DFT results

compound  space group  case  functional  remark  result
Ni3 Si1  Pm-3m, cubic  titanium diffusion via vacancies, Ni sublattice, paired with V_Ni, rich limits at the elemental references or the onset of spontaneous vacancy formation, other compounds not considered  r²SCAN  this method missed its lab check; an upper bound; diffusion in real samples may be far faster  activation energy of diffusion with equilibrium vacancies (Ni-rich) 2.54 eV; activation energy of diffusion with equilibrium vacancies (Si-rich) 1.96 eV
Mo1 N1  Pnma, orthorhombic  rhenium diffusion via vacancies, substituting for Mo, with an Mo vacancy partner, cell setting b < c < a, rich conditions bounded by the elemental phases or by spontaneous vacancy formation, other compounds neglected  PBEsol on r2SCAN geometries  the same calculation in r2SCAN missed its lab check; the perfect host can distort, which makes this less sure; diffusion in real samples may be far faster  activation energy of diffusion with equilibrium vacancies (Mo-rich) 3.95 eV; activation energy of diffusion with equilibrium vacancies (N-rich) 2.88 eV
Ir1 Si1  Pnma, orthorhombic  antimony diffusion via vacancies, Si-site species + V_Si pair, cell setting b < a < c, chemical-potential range cut off by elemental precipitation or spontaneous vacancies, stability against other compounds not imposed  r²SCAN  this method missed its lab check; an upper bound; diffusion in real samples may be far faster  activation energy of diffusion with equilibrium vacancies (Ir-rich) 3.10 eV; activation energy of diffusion with equilibrium vacancies (Si-rich) 4.57 eV
Al1 Rh1  Pm-3m, cubic  iron diffusion via vacancies, Al sublattice, paired with V_Al, rich limits at the elemental references or the onset of spontaneous vacancy formation, other compounds not considered  RPBE on r2SCAN geometries  the same calculation in r2SCAN missed its lab check; diffusion in real samples may be far faster  activation energy of diffusion with equilibrium vacancies (Rh-rich) 2.42 eV; activation energy of diffusion with equilibrium vacancies (Al-rich) 4.00 eV
Ru1 Ti1  Pm-3m, cubic  iron diffusion via vacancies, Ti sublattice, paired with V_Ti, rich limits at the elemental references or the onset of spontaneous vacancy formation, other compounds not considered  optB86b-vdW on r2SCAN geometries  the same calculation in r2SCAN missed its lab check; an upper bound; diffusion in real samples may be far faster  activation energy of diffusion with equilibrium vacancies (Ru-rich) 4.67 eV; activation energy of diffusion with equilibrium vacancies (Ti-rich) 6.20 eV
Si2 Zr1  Cmcm, orthorhombic  platinum diffusion via vacancies, on Si's site, paired with a Si vacancy, axes c < a < b, rich limits from the pure elements or spontaneous vacancy formation, competing phases ignored  PBEsol on r2SCAN geometries  the same calculation in r2SCAN missed its lab check; diffusion in real samples may be far faster  activation energy of diffusion with equilibrium vacancies (Zr-rich) 2.12 eV; activation energy of diffusion with equilibrium vacancies (Si-rich) 3.26 eV
C1 Zr1  Fm-3m, cubic  cobalt diffusion via vacancies, C sublattice, paired with V_C, rich limits at the elemental references or the onset of spontaneous vacancy formation, other compounds not considered  PBEsol on r2SCAN geometries  the same calculation in r2SCAN missed its lab check; diffusion in real samples may be far faster  activation energy of diffusion with equilibrium vacancies (Zr-rich) 1.53 eV; activation energy of diffusion with equilibrium vacancies (C-rich) 2.50 eV
B2 Zr1  P6/mmm, hexagonal  antimony diffusion via vacancies, Zr sublattice, paired with V_Zr, rich limits at the elemental references or the onset of spontaneous vacancy formation, other compounds not considered  RPBE on r2SCAN geometries  the same calculation in r2SCAN missed its lab check; may not be converged with the cell's size; an upper bound; diffusion in real samples may be far faster  activation energy of diffusion with equilibrium vacancies (Zr-rich) 9.21 eV; activation energy of diffusion with equilibrium vacancies (B-rich) 6.22 eV